DFT results

Q: What does one-shot HSE06 on r²SCAN+rVV10 orbitals and geometries give for an isolated TiO2(100) slab of 3 cation layers cleaved from bulk anatase (I41/amd) (before adsorption) (remark: not checked against measurements; it may have no barrier to the lower form; these methods wrongly put other TiO2 phases below rutile; only metastable)?
A: The formation energy from the bulk rutile polymorph (P42/mnm) is 491.2 meV per cation.